DFT results

crystal & space group & case & method & remark & result & lab value \\
\hline
Rh4PbAs & R-3m & - & PET-OMat-S (machine-learned potential) & - & shear modulus (Hill average) 26.86 GPa; Young's modulus (Hill average) 76.06 GPa; elastic constant C11 172.9 GPa; elastic constant C12 140.2 GPa; elastic constant C13 137.3 GPa; elastic constant C33 178.9 GPa & - \\
Ru5Rh & Pmm2 & uniaxial [100] strain of +4.5% & r2SCAN meta-GGA & - & density of states within about 0.4 eV of the Fermi level 0.884 states/eV per atom; energy relative to the unstrained cell 37.07 meV/atom; uniaxial stress, positive in tension 18.11 GPa & - \\
Rb3As5O9 & P31m & - & r2SCAN meta-GGA & - & hole mass (harmonic mean over directions) 2.059 m_e; shear modulus (Hill average) 7.25 GPa; Young's modulus (Hill average) 18.93 GPa; elastic constant C11 33.07 GPa; elastic constant C12 11.54 GPa & - \\
KAg2PS4 & I-42m & - & DFT (PBE) & - & formation energy -0.5 eV per atom & - \\
AuMg & P63/mmc & - & r2SCAN meta-GGA & - & formation energy -0.5 eV per atom & - \\
CsCoAlF6 & Imma & - & r2SCAN meta-GGA & - & net magnetic moment 0.3 μB per atom & - \\
Y3AlN4 & R-3m & - & r²SCAN+rVV10 & - & volume 13 Å³ per atom & - \\
cubic BaTiO3 & Pm-3m & -1.5% biaxial strain in the (001) plane & rigid-ion Morse (force field) & - & energy relative to the unstrained cell 3.940 meV/atom; mean in-plane stress, positive in tension -3.357 GPa & - \\
HfGe3O8 & P2/m & - & PBEsol+U & - & mean electron effective mass 0.24 electron masses & - \\
trirutile magnesium ditantalate & - & - & r2SCAN meta-GGA & doubtful: it includes the strain energy of another functional's geometry & formation energy -3.1 eV per atom & - \\
HfTa3Si3Ge & Pm & - & MACE-MPA-0 (machine-learned potential) & - & formation energy -0.5 eV per atom & - \\
ordered In0.5Ga0.5P0.25As0.75 & Pm & -2.4% biaxial strain parallel to (001) & PET-OMat-S (machine-learned potential) & - & volume 25 Å³ per atom & - \\
Nb2GeAs & P63/mmc & - & DFT (PBEsol) & - & volume 18 Å³ per atom & - \\
distrontium rhodate & I4/mmm & - & DFT (PBEsol) & - & volume 13 Å³ per atom & - \\
In2NP & P3m1 & - & DFT (PBE) & - & formation energy 0.1 eV per atom & - \\
In2GaAlSe6 & Cm & - & MACE-MPA-0 (machine-learned potential) & - & bulk modulus 46 GPa & - \\
ordered W0.75Mo0.25Se1.75Te0.25 & Cm & +2.25% [001]/[010] shear strain & rVV10 & - & calculated smallest direct gap 1.151 eV & - \\
fluorite-type SiO2 & Fm-3m & - & MACE-MPA-0 (machine-learned potential) & - & formation energy -1.8 eV per atom & SiO2 (low quartz (α-quartz), P3121): formation enthalpy -910.9 kJ/mol, or -3.147 eV/atom (298 K) \\
InGaAlP3 & P3m1 & - & GW (G0W0 from LDA) & - & calculated smallest direct gap 1.861 eV & - \\
Pd2MnNiO4 & P2/m & - & SevenNet-0 (machine-learned potential) & - & lowest optical phonon at the zone centre (negative if imaginary) -107.9 cm⁻¹ & - \\
tetragonal BaNi2As2 & I4/mmm & +1% uniaxial strain along [001] & DFT (PBE) & - & volume 21 Å³ per atom & - \\
InGa3P3Sb & Pmm2 & +2.4% uniaxial strain along [100] & DFT (PBE) & - & density of states within about 0.2 eV of the Fermi level 0.012 states/eV per atom; energy relative to the unstrained cell 3.953 meV/atom; uniaxial stress, positive in tension 2.208 GPa & - \\
Mg2CdZn3O6 & P3m1 & +1% biaxial strain in the (11-20) plane & PBEsol+D3 & - & calculated band gap 1.3 eV & - \\
TiNbN2 & I41/amd & - & DFT (PBEsol) & - & density 7.059 g/cm³; mean distance to the nearest neighbour 2.116 Å; lattice constant a 4.299 Å; lattice constant c 8.592 Å; shortest distance from Nb to another atom 2.150 Å & - \\
MnFePtNi9 & Amm2 & uniaxial [100] strain of +4.5%, laterally clamped & PET-OMat-S (machine-learned potential) & - & energy relative to the unstrained cell 17.00 meV/atom; uniaxial stress, positive in tension 10.22 GPa & - \\
PdNiSi2 & Pmc21 & uniaxial [100] strain of -2.4% & DFT (PBEsol) & - & calculated band gap 0.0 eV & - \\
Pb3C2Ge & P3m1 & - & PET-MAD-S 1.6 (machine-learned potential) & - & volume 23 Å³ per atom & - \\
ordered NiSi0.25Ge0.75 & Pm & - & DFT (PBE) & - & density of states within about 0.2 eV of the Fermi level 0.298 states/eV per atom & - \\
TiTaGe2Si2 & F222 & uniaxial [100] strain of -2.25% & r2SCAN meta-GGA & - & volume 15 Å³ per atom & - \\
HfWFe2 & P4/mmm & - & SevenNet-l3i5 (machine-learned potential) & - & bulk modulus 191 GPa & - \\
ordered AgAl0.5In0.5Te2 & I-4 & - & rSCAN & - & hole mass (harmonic mean over directions) 0.249 m_e & - \\
Ru2CoPdSi8 & R3m & - & vdW-DF-C09 & - & volume 15 Å³ per atom & - \\